First-principles data

## Sr3SbI3 in I4_132, no. 214
r²SCAN results
formation energy: -1.77 eV/atom

## Ba5Ge3 in I4/mcm, no. 140, (112)-oriented surface
r²SCAN results
E_surf: 0.44 J m-2

## HfPb3O8 in C2/c, no. 15
HSE results
computed energy band gap: 1.67 eV

## Be6Mg2Te7Se in P-4m2, no. 115, H interstitial
r²SCAN+rVV10, against HSE06's band edges results
acceptor ionization energy: 0.49 eV
depth of the defect's deepest level from the nearer band edge: 0.49 eV
formation energy of interstitial H⁺ with the Fermi level at the valence band maximum: 1.39 eV

## Sr6PbZrB6O18 in R-3, no. 148
r²SCAN+rVV10 results
elastic shear modulus: 37 GPa
Young's modulus: 93 GPa

## Cu2SeS in I-42d, no. 122
GGA-PBEsol results
formation energy: -0.17 eV/atom

## SnAl3In3ZnN8 in P1, no. 1
r²SCAN+rVV10 results
cell volume per atom: 12.8 Å3/atom

## tetragonal ZrO2, ion: Cu, by: interstitial, directions: 1
a search for hops corrected in HSE06 (with a learned potential, which alone relaxed some or all structures) results
remark: here with no correction for the supercell's size
HSE06 diffusion barrier for interstitial copper along the most favourable path: 1.49 eV

## Sr2CaMoO6 in P21/c, (110) surface
r²SCAN+rVV10 results
E_surf: 1.21 J m-2

## Sm4Cd2PdPtO12 in P-1
r²SCAN results
cell volume per atom: 12.9 Å3/atom

## TlI-type SnS
HSE results
computed energy band gap: 0.63 eV
experimental value: SnS (Pnma): band gap = 1.07 eV

## Cr3RuO6 in C2
HSE results
computed minimum direct band gap: 2.13 eV
computed SOC-corrected band gap: 2.01 eV

## Ce3P4O16 in P3_221, no. 154, without spin polarization
r²SCAN+U results
formation energy: -2.98 eV/atom

## WTa27ZnSi8N40 in P3m1, no. 156
r²SCAN results
formation energy: -1.24 eV/atom

## Al4Pd2Ni13Ta in C2/m, no. 12, neutral Al monovacancy, aluminum chemical potential at its upper limit
r²SCAN results
defect formation enthalpy ΔH_f: 3.37 eV

## Ca2LiSi3 in P6/mmm, no. 191, (10-11)-oriented surface
r²SCAN results
non-dissociative NH3 adsorption energy with the r2SCAN functional: -1.02 eV

## W3CsTe3 in P6_3/m, no. 176
r²SCAN+rVV10 results
bulk modulus B: 33 GPa

## Bi3KCs6F20 in Fmm2, no. 42, (100)-oriented surface
r²SCAN+rVV10 results
ionization potential (IP): 7.02 eV

## RbGa4O4H3F8 in P1, no. 1
r²SCAN results
computed energy band gap: 3.67 eV

## TaSc23Se24S24 in P1, no. 1
r²SCAN results
cell volume per atom: 21.2 Å3/atom

## AlSiTe3 in P-31m, no. 162
HSE results
computed energy band gap: 1.72 eV

## chalcopyrite GaCuTe2
r²SCAN results
electronic part of the relative permittivity at the r²SCAN level: 11.71
experimental value: electronic permittivity = 8 (298 K, from refractive index squared)

## Bi2TeS2 in R-3m, no. 166
rev-vdW-DF2 results
mass density: 7.01 g/cc
signed distance to the hull of all other phases (positive above): 19 meV/atom

## GaNdSrO4 in Pna2_1, no. 33
rev-vdW-DF2 results
remark: 4f moments left out
net magnetization: 0.00 Bohr magnetons per atom

## Hf23N24 in R-3m, no. 166
r²SCAN+rVV10 results
mass density: 13.40 g/cc
signed distance to the hull of all other phases (positive above): 34 meV/atom
cohesive energy (E_coh): 7.69 eV/atom
electronic DOS g(E_F): 0.10 per eV per atom

## Hf6Os4Au3 in I4/mmm
r²SCAN results
bulk modulus B: 203 GPa

## TaGe2 in P6222
r²SCAN+rVV10 results
formation energy: -0.24 eV/atom

## NbLa6O12 in R-3, no. 148
GGA-PBEsol results
mass density: 6.24 g/cc
signed distance to the hull of all other phases (positive above): 42 meV/atom
electronic DOS g(E_F): 0.56 per eV per atom

## ZnNi2Ge3 in R-3m, no. 166, (0001)-oriented surface
RPBE results
remark: on (0001), next to Ge and Ni
E_ads(dissociated H2, adjacent fragments, RPBE): 0.83 eV

## CsBaBi2Ta3O12 in R-3m
r²SCAN results
elastic shear modulus: 32 GPa
Young's modulus: 79 GPa

## PtZn2O4 in P2_1/m, no. 11, (001)-oriented surface
r²SCAN results
E_surf: 1.31 J m-2

## Sn6Au6Li11K in P-3m1, no. 164
r²SCAN+rVV10 results
bulk modulus B: 46 GPa